Computed values

SiNbCN [P4/mmm]; MACE-MPA-0 (machine-learned potential); cell volume per atom 10.7 A^3/atom
WZrS4 [P-6m2]; PBE+rVV10L; cell volume per atom 20.3 A^3/atom